r2SCAN+rVV10 run on ZrV2O6F2 [C2/m] finished: low-frequency dielectric constant = 14.0
r2SCAN+rVV10 run on CsSnTaS5 [P1] finished: low-frequency dielectric constant = 12.1
DFT (r2SCAN) run on NaCdVO4 [Cmcm] finished: low-frequency dielectric constant = 14.2
r2SCAN+rVV10 run on HgPt4S5 [P2/c] finished: low-frequency dielectric constant = 15.5
DFT (r2SCAN) run on ScAlCO [R-3m] finished: low-frequency dielectric constant = 21.8
r2SCAN+rVV10 run on Sn3O4 [C2/m] finished: low-frequency dielectric constant = 11.6
r2SCAN+rVV10 run on ZnC2N3 [P-1] finished: low-frequency dielectric constant = 8.1
DFT (r2SCAN) run on LiAcSbH [P3m1] finished: low-frequency dielectric constant = 19.2
r2SCAN+rVV10 run on Cs2S [P-3m1] finished: low-frequency dielectric constant = 7.6
r2SCAN+D4 run on cinnabar-type HgSe [P3221] finished: low-frequency dielectric constant = 21.2; vs observed: HgSe (phase not stated): static permittivity = 25.6 (298 K, at 10 kHz-1 MHz)
DFT (r2SCAN) run on TlIO3 [R3m] finished: low-frequency dielectric constant = 24.4
DFT (r2SCAN) run on KLiHfTe3 [Cmcm] finished: low-frequency dielectric constant = 41.9